DFT results

When intermetallic CuPd2In3 [P4/mmm, tetragonal] is calculated with rVV10, the density of states within about 0.2 eV of the Fermi level is 0.327 states/eV per atom.

When BaMgTeSe [Pm] is calculated with DFT-LDA, the volume is 29.3 Å³/atom.

When the cesium potassium fluoride Cs4KF5 [I4, tetragonal] is calculated with DD-PBE0, the calculated smallest direct gap is 10.28 eV.

We ran DFT (PBEsol) on TiCo2Pt [P4/mmm] (-2.25% biaxial strain in the (001) plane, other dimensions held) (remark: doubtful: the cells may be in different spin or electronic states, so their differences needn't come from the stated change; without LO-TO splitting) and found that its highest zone-center phonon frequency is 286 cm-1.

When CdZn2STe2 [I-4m2, tetragonal] (under uniaxial strain of +1.5% in the [001] direction) is calculated with DFT (PBEsol) (remark: without LO-TO splitting), the highest zone-center phonon frequency is 257 cm-1.

When InSn [Pm-3m] is calculated with HSE03 (remark: doubtful: the k-mesh, or the interpolation on it, may be too coarse), the density of states within about 0.2 eV of the Fermi level is 0.447 states/eV per atom.

When the indium aluminum arsenide In3AlAs4 [P3m1, trigonal] ((0001) biaxial strain, ε∥ = +1.5%, ε⊥ = 0) is calculated with DFT-LDA, the energy relative to the unstrained cell is 5.285 meV/atom and the mean in-plane stress, positive in tension is 2.096 GPa.

When intermetallic Rh3Al [Pm-3m, cubic] (at the lattice parameters of Rh3Ga) is calculated with LDA (VWN), the density of states within about 0.2 eV of the Fermi level is 0.969 states/eV per atom and the mean Fermi velocity is 3.246 10⁵ m/s.